Simulation summary

DD-RSH-CAM gives interstitial P in Al2SbAs (P-4m2) (an ordered alloy) (remark: a lower state may be missing; this method missed its lab check) a highest stable charge of 1 e and a lowest stable charge of -1 e.
ωB97X-D3(BJ) gives the gas-phase reaction WCl5 + Si(NH2)(OSiH3)3 → W(NHSi(OSiH3)3)Cl4 + HCl (second reactant: a molecular model of an amino group on oxide; surface modeled: silicon oxynitride) a W-Cl distance (reacting bond in the first reactant) of 2.30 Å, a W-Cl Mayer bond order (reacting bond in the first reactant) of 1.10, a Hirshfeld charge on the W in the first reactant of 0.51 e, a H-N distance (reacting bond in the second reactant) of 1.01 Å and a H-N Mayer bond order (reacting bond in the second reactant) of 0.93.
LAK on r2SCAN geometries gives an O atom (bonded to 1 In, 1 Ga and 1 Zn; to 1 In, 1 Ga and 2 Zn without the defect; 3.19 Å from the defect) at an O vacancy (charge +2; the missing O was bonded to 2 In and 1 Ga; nearest metals Ga at 2.2 Å, In at 2.3 Å, In at 2.4 Å, Zn at 3.0 Å and In at 3.0 Å) in amorphous In-Ga-Zn-O (In:Ga:Zn = 4:1:1) (remark: such values missed their lab check; a learned potential made the glass; includes a lasting rearrangement of the glass) a quadrupole coupling C_Q of ¹⁷O of 4.25 MHz.
PBEsol predicts that silver atoms randomly occupying iridium lattice sites in iridium (Fm-3m, no. 225) (defect-to-lattice-site ratio 5.8:100) has a typical distance from Ag to the nearest Ag of 3.45 Å, a typical distance from Ag to the nearest Ir of 2.73 Å and a typical distance from Ir to the nearest Ir of 2.68 Å.
HSE06 gives a substitutional Se dopant adjacent to a substitutional Se dopant (SeSi–SeSi) in silicon (lowest formation energy configuration for each q) a change in formation energy at a hydrostatic volume change of -1.5% (charge +1, Fermi level at the valence band top) of 95 meV, a change in formation energy at a hydrostatic volume change of +1.5% (charge +1, Fermi level at the valence band top) of -95 meV, a change in formation energy at -2% biaxial strain in the (001) plane in the most favourable orientation (charge +1, Fermi level at the valence band top) of 186 meV, a change in formation energy at +2% biaxial strain in the (001) plane in the most favourable orientation (charge +1, Fermi level at the valence band top) of -65 meV, a change in formation energy at -1% strain under uniaxial stress along [110] in the most favourable orientation (charge +1, Fermi level at the valence band top) of 63 meV and a change in formation energy at +1% strain under uniaxial stress along [110] in the most favourable orientation (charge +1, Fermi level at the valence band top) of -40 meV.
RPBE//rev-vdW-DF2 gives the reaction Ni(acac)2* + H* → Ni(acac)* + Hacac* on Ni/Si-terminated NiSi(111) precovered with 2.6 H per nm² (1.54 nm² cell, Hacac: acetylacetone (enol), acac: acetylacetonate) (remark: the layer rearranges into a higher form than its reference, and a lower one may exist; the barrier may be far too high, as the path may not begin at the reactant's lowest pose; only an estimate, as no saddle converged) an activation barrier from the separately adsorbed reactants of 1.74 eV.
RPBE//rev-vdW-DF2 predicts that the reaction AlF3* → AlF2* + F* on Al-terminated D023-ZrAl3(110) has an activation barrier from the adsorbed reactant of 0.47 eV and an energy of the transition state relative to the gas-phase reactant of -1.26 eV.
harmonic transition-state theory on RPBE//rev-vdW-DF2 predicts that the reaction MoF6* + SiI3* → MoF5* + SiFI3* on Si-terminated Mo5Si3(110) (remark: the path may rise further; a much lower path may exist; only an estimate, as no saddle converged; further bonds break past the saddle) has a log10 of the forward rate constant in s⁻¹ (200 °C, per site at unit coverages) of 3.9, a log10 of the forward rate constant in s⁻¹ (300 °C, per site at unit coverages) of 5.5, a log10 of the forward rate constant in s⁻¹ (400 °C, per site at unit coverages) of 6.7 and a log10 of the backward rate constant in s⁻¹ (300 °C, per site at unit coverages) of 4.3.
r2SCAN+rVV10 predicts that the etch step (*O)SiF(CH3)2 + H2O(g) → *OH + SiF(CH3)2(OH)(g) (H2O breaking the last Si-O back bond) on low-cristobalite SiO2(101) carrying 4.9 single silanol (≡Si–OH) sites per nm² (periodic slab with a lateral area of 1.63 nm²) (remark: not checked against measurements) has an adsorption energy before reaction (negative if bound) of -0.71 eV, a reaction energy (from the separated reactants to the separated products) of 0.43 eV, a reaction energy (from the separated reactants to the adsorbed products, before desorption) of -0.39 eV and a desorption energy of the gaseous product of 0.83 eV.
RPBE//r2SCAN+rVV10 predicts that the etch step *TaOCl2 + *Cl → TaOCl3(g) (the Ta is an adatom, and takes Cl from the terrace) on Ta(110) whose terrace holds 0.8 Cl atoms per nm² (lateral cell area of 1.23 nm²) (remark: not checked against measurements) has a reaction energy (to the separated products) of 2.83 eV, a reaction energy (to the adsorbed products, before desorption) of 0.61 eV, a desorption energy of the gaseous product of 2.22 eV, a reaction energy (to the adsorbed product in its lowest form found) of 0.62 eV and a desorption energy of the gaseous product (from its lowest adsorbed form found) of 2.20 eV.
rev-vdW-DF2//r2SCAN+rVV10 gives the reaction 1/2 O2(g) → O(surface) on rearranged bare C54-TiSi2(001) carrying 7.7 adsorbed O per nm² (lateral cell area of 1.57 nm²) (remark: not checked against measurements; a rebuilt layer, which a real surface needn't reach) a mean reaction energy (from zero up to this coverage) of -4.06 eV and a mean reaction energy (from 5.1 per nm² up to this coverage) of -4.05 eV.
ωB97M-V//r2SCAN+rVV10 with a CCSD(T) cluster correction gives the etch step (*Ge)3GeBr + H2O(g) + H2O(g) → (*Ge)3Ge(OH) + HBr(g) + H2O(g) (H2O replacing Br, with a second H2O as the proton's relay) on Ge(111) whose top-layer Ge atoms each carry one Br (lateral cell area of 1.25 nm²) (remark: r2SCAN+rVV10 missed its lab check on barriers; a higher saddle may lie on the way) an activation barrier (from the adsorbed state) of 1.53 eV, a transition-state energy (relative to the separated reactants) of 1.05 eV and a reverse barrier (from the adsorbed products) of 0.94 eV.